DFT results

Calculations on Al(N(CH3)2)2(CH3) adsorbed on Al-terminated γ-TiAl(110) with detailed balance with unit sticking on r2SCAN+rVV10//rev-vdW-DF2 (remark: the same calculation in rev-vdW-DF2 missed its lab check on binding energies; the slab's lower magnetic state isn't used) yield a log10 of the thermal desorption rate constant k<sub>des</sub> in s⁻¹ at 200 °C of -9.0, a log10 of the thermal desorption rate constant k<sub>des</sub> in s⁻¹ at 300 °C of -3.9 and a log10 of the thermal desorption rate constant k<sub>des</sub> in s⁻¹ at 400 °C of -0.3. Calculations on Ru(MeCp)2 adsorbed on Ru(0001) with detailed balance with unit sticking on r2SCAN+rVV10//rev-vdW-DF2 (remark: the same calculation in rev-vdW-DF2 missed its lab check on binding energies) yield a log10 of the thermal desorption rate constant k<sub>des</sub> in s⁻¹ at 200 °C of -0.1, a log10 of the thermal desorption rate constant k<sub>des</sub> in s⁻¹ at 300 °C of 2.9 and a log10 of the thermal desorption rate constant k<sub>des</sub> in s⁻¹ at 400 °C of 5.0. Calculations on adsorbed CO on Si-terminated Mo<sub>5</sub>Si<sub>3</sub>(110) with detailed balance with unit sticking on optB88-vdW//rev-vdW-DF2 (remark: the same calculation in rev-vdW-DF2 missed its lab check on binding energies) yield a log10 of the thermal desorption rate constant k<sub>des</sub> in s⁻¹ at 200 °C of -0.7, a log10 of the thermal desorption rate constant k<sub>des</sub> in s⁻¹ at 300 °C of 2.1 and a log10 of the thermal desorption rate constant k<sub>des</sub> in s⁻¹ at 400 °C of 4.1. With detailed balance with unit sticking on RPBE//rev-vdW-DF2, we obtain for MoI<sub>3</sub>(ads) on Mo(111) (remark: the same calculation in rev-vdW-DF2 missed its lab check on binding energies) a log10 of the thermal desorption rate constant k<sub>des</sub> in s⁻¹ at 200 °C of -49.3, a log10 of the thermal desorption rate constant k<sub>des</sub> in s⁻¹ at 300 °C of -37.5 and a log10 of the thermal desorption rate constant k<sub>des</sub> in s⁻¹ at 400 °C of -29.3. With detailed balance with unit sticking on optB88-vdW//rev-vdW-DF2, we obtain for AlCpCl2 adsorbed on Al/Sc-terminated Al3Sc(111) (remark: the same calculation in rev-vdW-DF2 missed its lab check on binding energies; some starts fell apart, so it may be short-lived) a log10 of the thermal desorption rate constant k<sub>des</sub> in s⁻¹ at 200 °C of -4.3, a log10 of the thermal desorption rate constant k<sub>des</sub> in s⁻¹ at 300 °C of -0.6 and a log10 of the thermal desorption rate constant k<sub>des</sub> in s⁻¹ at 400 °C of 2.0. With detailed balance with unit sticking on r2SCAN+rVV10//rev-vdW-DF2, we obtain for RhF<sub>3</sub>(ads) on Rh(111) (remark: the same calculation in rev-vdW-DF2 missed its lab check on binding energies; some starts fell apart, so it may be short-lived; the slab's lower magnetic state isn't used) a log10 of the thermal desorption rate constant k<sub>des</sub> in s⁻¹ at 200 °C of -24.2, a log10 of the thermal desorption rate constant k<sub>des</sub> in s⁻¹ at 300 °C of -16.9 and a log10 of the thermal desorption rate constant k<sub>des</sub> in s⁻¹ at 400 °C of -11.8. With detailed balance with unit sticking on r2SCAN+rVV10//rev-vdW-DF2, we obtain for 1,3-cyclohexadiene on the W(110) surface (chd: 1,3-cyclohexadiene) (remark: the same calculation in rev-vdW-DF2 missed its lab check on binding energies) a log10 of the thermal desorption rate constant k<sub>des</sub> in s⁻¹ at 200 °C of -16.1, a log10 of the thermal desorption rate constant k<sub>des</sub> in s⁻¹ at 300 °C of -10.1 and a log10 of the thermal desorption rate constant k<sub>des</sub> in s⁻¹ at 400 °C of -5.9. Calculations on SiCl3OH adsorbed on Si-terminated tetragonal MoSi2(112) with detailed balance with unit sticking on rev-vdW-DF2 (remark: this method missed its lab check on binding energies) yield a log10 of the thermal desorption rate constant k<sub>des</sub> in s⁻¹ at 200 °C of 11.6, a log10 of the thermal desorption rate constant k<sub>des</sub> in s⁻¹ at 300 °C of 12.5 and a log10 of the thermal desorption rate constant k<sub>des</sub> in s⁻¹ at 400 °C of 13.0. With detailed balance with unit sticking on rev-vdW-DF2, we obtain for SiO adsorbed on Al/Ni-terminated NiAl(110) (remark: this method missed its lab check on binding energies) a log10 of the thermal desorption rate constant k<sub>des</sub> in s⁻¹ at 200 °C of -6.9, a log10 of the thermal desorption rate constant k<sub>des</sub> in s⁻¹ at 300 °C of -2.9 and a log10 of the thermal desorption rate constant k<sub>des</sub> in s⁻¹ at 400 °C of -0.1. Calculations on AlF adsorbed on Al-terminated Al3Ti(110) with detailed balance with unit sticking on r2SCAN+rVV10//rev-vdW-DF2 (remark: the same calculation in rev-vdW-DF2 missed its lab check on binding energies) yield a log10 of the thermal desorption rate constant k<sub>des</sub> in s⁻¹ at 200 °C of -8.6, a log10 of the thermal desorption rate constant k<sub>des</sub> in s⁻¹ at 300 °C of -4.5 and a log10 of the thermal desorption rate constant k<sub>des</sub> in s⁻¹ at 400 °C of -1.6. With detailed balance with unit sticking on RPBE//rev-vdW-DF2, we obtain for AlH(CH3)I adsorbed on Al-terminated θ-CuAl2(001) (remark: the same calculation in rev-vdW-DF2 missed its lab check on binding energies) a log10 of the thermal desorption rate constant k<sub>des</sub> in s⁻¹ at 200 °C of 5.0, a log10 of the thermal desorption rate constant k<sub>des</sub> in s⁻¹ at 300 °C of 7.1 and a log10 of the thermal desorption rate constant k<sub>des</sub> in s⁻¹ at 400 °C of 8.6. With detailed balance with unit sticking on optB88-vdW//rev-vdW-DF2, we obtain for SiH<sub>3</sub>CH<sub>2</sub>CHCH<sub>2</sub> on Si-terminated RhSi(011) in the MnP structure, indexed with b < a < c (remark: the same calculation in rev-vdW-DF2 missed its lab check on binding energies) a log10 of the thermal desorption rate constant k<sub>des</sub> in s⁻¹ at 200 °C of 7.1, a log10 of the thermal desorption rate constant k<sub>des</sub> in s⁻¹ at 300 °C of 9.1 and a log10 of the thermal desorption rate constant k<sub>des</sub> in s⁻¹ at 400 °C of 10.5. Calculations on MoCl3 adsorbed on Si-terminated Mo3Si(110) with detailed balance with unit sticking on RPBE//rev-vdW-DF2 (remark: the same calculation in rev-vdW-DF2 missed its lab check on binding energies) yield a log10 of the thermal desorption rate constant k<sub>des</sub> in s⁻¹ at 200 °C of -7.2, a log10 of the thermal desorption rate constant k<sub>des</sub> in s⁻¹ at 300 °C of -2.8 and a log10 of the thermal desorption rate constant k<sub>des</sub> in s⁻¹ at 400 °C of 0.3. Calculations on CH3CHO adsorbed on Ir(211) with detailed balance with unit sticking on optB88-vdW//rev-vdW-DF2 (remark: the same calculation in rev-vdW-DF2 missed its lab check on binding energies) yield a log10 of the thermal desorption rate constant k<sub>des</sub> in s⁻¹ at 200 °C of 0.7, a log10 of the thermal desorption rate constant k<sub>des</sub> in s⁻¹ at 300 °C of 3.6 and a log10 of the thermal desorption rate constant k<sub>des</sub> in s⁻¹ at 400 °C of 5.6. With detailed balance with unit sticking on rev-vdW-DF2, we obtain for cyclo[C(CH<sub>3</sub>)(SiCl<sub>3</sub>)CHCHCHCH]* on Si-terminated PtSi(011) (lattice axes b < a < c) (remark: this method missed its lab check on binding energies) a log10 of the thermal desorption rate constant k<sub>des</sub> in s⁻¹ at 200 °C of 0.5, a log10 of the thermal desorption rate constant k<sub>des</sub> in s⁻¹ at 300 °C of 3.8 and a log10 of the thermal desorption rate constant k<sub>des</sub> in s⁻¹ at 400 °C of 6.1. Calculations on CH<sub>3</sub>OH adsorbed on the Mo/N-terminated (001) surface of β-Mo<sub>2</sub>N with detailed balance with unit sticking on r2SCAN+rVV10//rev-vdW-DF2 (remark: the same calculation in rev-vdW-DF2 missed its lab check on binding energies) yield a log10 of the thermal desorption rate constant k<sub>des</sub> in s⁻¹ at 200 °C of 5.2, a log10 of the thermal desorption rate constant k<sub>des</sub> in s⁻¹ at 300 °C of 7.1 and a log10 of the thermal desorption rate constant k<sub>des</sub> in s⁻¹ at 400 °C of 8.3. Calculations on adsorbed AlF<sub>2</sub>I on Al-terminated Al<sub>3</sub>Ta(110) with detailed balance with unit sticking on rev-vdW-DF2 (remark: this method missed its lab check on binding energies) yield a log10 of the thermal desorption rate constant k<sub>des</sub> in s⁻¹ at 200 °C of -8.5, a log10 of the thermal desorption rate constant k<sub>des</sub> in s⁻¹ at 300 °C of -4.0 and a log10 of the thermal desorption rate constant k<sub>des</sub> in s⁻¹ at 400 °C of -0.8. Calculations on CH3CN adsorbed on Co/Si-terminated CoSi(100) with detailed balance with unit sticking on rev-vdW-DF2 (remark: this method missed its lab check on binding energies) yield a log10 of the thermal desorption rate constant k<sub>des</sub> in s⁻¹ at 200 °C of 3.2, a log10 of the thermal desorption rate constant k<sub>des</sub> in s⁻¹ at 300 °C of 5.5 and a log10 of the thermal desorption rate constant k<sub>des</sub> in s⁻¹ at 400 °C of 7.0. Calculations on Cu(acac)2 adsorbed on the Cu(111) surface (acac: acetylacetonate) with detailed balance with unit sticking on r2SCAN+rVV10//rev-vdW-DF2 (remark: the same calculation in rev-vdW-DF2 missed its lab check on binding energies) yield a log10 of the thermal desorption rate constant k<sub>des</sub> in s⁻¹ at 200 °C of -3.2, a log10 of the thermal desorption rate constant k<sub>des</sub> in s⁻¹ at 300 °C of 0.4 and a log10 of the thermal desorption rate constant k<sub>des</sub> in s⁻¹ at 400 °C of 2.9. Calculations on CpH adsorbed on Si-terminated IrSi(011) (axes b < a < c) with detailed balance with unit sticking on optB88-vdW//rev-vdW-DF2 (remark: the same calculation in rev-vdW-DF2 missed its lab check on binding energies) yield a log10 of the thermal desorption rate constant k<sub>des</sub> in s⁻¹ at 200 °C of 0.9, a log10 of the thermal desorption rate constant k<sub>des</sub> in s⁻¹ at 300 °C of 4.0 and a log10 of the thermal desorption rate constant k<sub>des</sub> in s⁻¹ at 400 °C of 6.1. With detailed balance with unit sticking on optB88-vdW//rev-vdW-DF2, we obtain for adsorbed CH<sub>4</sub> on Si-terminated NbSi<sub>2</sub>(10-12) (remark: the same calculation in rev-vdW-DF2 missed its lab check on binding energies) a log10 of the thermal desorption rate constant k<sub>des</sub> in s⁻¹ at 200 °C of 11.0, a log10 of the thermal desorption rate constant k<sub>des</sub> in s⁻¹ at 300 °C of 11.1 and a log10 of the thermal desorption rate constant k<sub>des</sub> in s⁻¹ at 400 °C of 11.2. With detailed balance with unit sticking on rev-vdW-DF2, we obtain for adsorbed CH<sub>3</sub>C(CH<sub>2</sub>)NCCH<sub>2</sub> on Si-terminated CoSi<sub>2</sub>(111) (remark: this method missed its lab check on binding energies) a log10 of the thermal desorption rate constant k<sub>des</sub> in s⁻¹ at 200 °C of -5.0, a log10 of the thermal desorption rate constant k<sub>des</sub> in s⁻¹ at 300 °C of -0.8 and a log10 of the thermal desorption rate constant k<sub>des</sub> in s⁻¹ at 400 °C of 2.1. Calculations on W(CO)6 adsorbed on Si-terminated tetragonal WSi2(112) with detailed balance with unit sticking on optB88-vdW//rev-vdW-DF2 (remark: the same calculation in rev-vdW-DF2 missed its lab check on binding energies) yield a log10 of the thermal desorption rate constant k<sub>des</sub> in s⁻¹ at 200 °C of 9.8, a log10 of the thermal desorption rate constant k<sub>des</sub> in s⁻¹ at 300 °C of 11.3 and a log10 of the thermal desorption rate constant k<sub>des</sub> in s⁻¹ at 400 °C of 12.3. Calculations on HCN adsorbed on Ni/Si-terminated NiSi(010) (axes b < a < c) with detailed balance with unit sticking on optB88-vdW//rev-vdW-DF2 (remark: the same calculation in rev-vdW-DF2 missed its lab check on binding energies) yield a log10 of the thermal desorption rate constant k<sub>des</sub> in s⁻¹ at 200 °C of -1.2, a log10 of the thermal desorption rate constant k<sub>des</sub> in s⁻¹ at 300 °C of 1.9 and a log10 of the thermal desorption rate constant k<sub>des</sub> in s⁻¹ at 400 °C of 4.1.